First-principles data

| Formula | Symmetry | Case | Method | Remark | Mean electron effective mass [electron masses] |
|---|---|---|---|---|---|
| SnGeBi2Se5 | Cm | - | rSCAN | - | 0.17 |
| CuAlSSe | Cc | - | r2SCAN | - | 0.20 |
| CsZnBr3 | C2/m | - | PBEsol | - | 0.35 |
| Ta2S5 | C2/c | - | r2SCAN | - | 0.29 |
| ordered Cs0.5K1.5ScInO4 | C2/m | - | PBEsol | - | 0.35 |
| ordered Ga0.25Al0.75Sb0.5As0.5 | Amm2 | - | SCAN | doubtful | 0.09 |
| Al3AsSb2 | I-4m2 | - | PBEsol+D3 | - | 0.13 |
| BiSbWO6 | Cm | - | r2SCAN | doubtful | 1.19 |
| ordered Ga0.6Al0.4P0.8Sb0.1As0.1 | Pm | - | r2SCAN | - | 0.24 |
| NiV2F12 | P-1 | - | r2SCAN+rVV10 | doubtful | 6.67 |
| Ga2AlP2Sb | Imm2 | - | r2SCAN | - | 0.21 |
| SbTeBr | P3m1 | freestanding sheet, N = 2 layers | r2SCAN+D3(BJ) | - | 0.20 |
| ordered Mg0.25Cd0.75Se0.75Te0.25 | P3m1 | - | r2SCAN | - | 0.13 |
| CuI | P-3m1 | freestanding sheet, layer count 1 | HSE06+D3 | - | 0.32 |
| Pt3SeS5 | Cm | freestanding sheet, layer count 1 | r2SCAN+D3(BJ) | doubtful | 0.39 |
| LaYTa2O8 | C2 | - | r2SCAN | doubtful | 1.36 |